[r²SCAN] Cl interface diffusion at the Cu(111) ∥ β-Si3N4(0001) CSL interface, lattices matched 9:1 by surface cells, in-plane rotation 0°, Si3N4 lattice strained to fit by -0.3% and -0.3% (remark: this method missed its lab check; an idealized interface; may depend on the cell's width): activation energy in the easiest direction minus the bulk value = 0.17 eV, lowest grain-boundary diffusion activation energy relative to bulk, including the segregation energy = -1.60 eV
[r²SCAN] diffusion of Cl along the Σ9 (221)[1-10] symmetric tilt grain boundary of fcc Cu (remark: this method missed its lab check; may depend on the cell's width): activation energy in the easiest direction minus the bulk value = -0.80 eV, lowest grain-boundary diffusion activation energy relative to bulk, including the segregation energy = -1.58 eV